Task: estimate the DFT (r2SCAN) result for Ni solute atom at the [1-10]-axis Σ3 symmetric tilt CSL boundary on the (111) plane of bcc Mo (most stable interstitial site, one solute atom per 0.69 nm²) (remark: this method missed its lab check).
Answer: E_seg vs. substitutional solute in bulk Mo (E_seg < 0: segregation favored) -1.31 eV